Calculated properties

* Ba₄ScBi₃O₁₂ (space group Im-3m): PBEsol density of states within about 0.4 eV of the Fermi level 0.157 states/eV per atom
* La₂PtAs (space group Cmcm), (1 1 0) surface, t_film = 8.1 Å: WC density of states within about 0.2 eV of the Fermi level 0.724 states/eV per atom
* HgGaTeI (space group P3m1), isolated sheet, 3 layers thick: r²SCAN+D3(BJ) hole mass (harmonic mean over directions) 3.349 m_e
* Lu₂Au₂In (space group P4/mbm), (1 0 0) surface, t_film = 11.6 Å: r²SCAN+SOC density of states within about 0.2 eV of the Fermi level 0.734 states/eV per atom
* MgLa3Zn4 (space group R-3m), (10-10) surface, 7.3 Å film: MS1 work function 2.98 eV
* AgSn (space group I4/m), (1 1 0) surface, t_film = 7.5 Å: LDA calculated band gap 0.00 eV
* Ba₄Sr₅Ir (space group I4/mmm): PBEsol density of states within about 0.4 eV of the Fermi level 1.151 states/eV per atom
* CoPt6Ni5 (space group Cmmm), (010) surface, 11.4 Å film: PBEsol density of states within about 0.2 eV of the Fermi level 1.344 states/eV per atom, spin polarisation near the Fermi level -49.28 %, largest spin moment on one atom 1.996 μB
* BaSbAs (space group P2₁/m), Sr dopant on a Ba site (Sr_Ba), sublattice concentration 1/8: HSE06 (remark: doubtful: it includes the strain energy of another functional's geometry) substitution energy 0.30 eV
* Sc4PdAg3 (space group P4/mmm), (110) surface, 11.8 Å film: HSE03 work function 3.55 eV
* Sr2CaO3 (space group P-3m1), (10-10) surface, 12.3 Å film: HSE06 calculated smallest direct gap 2.359 eV
* Be₃ZnTe₃S (space group R3m): PET-MAD-S 1.6 (machine-learned potential) bulk modulus 60 GPa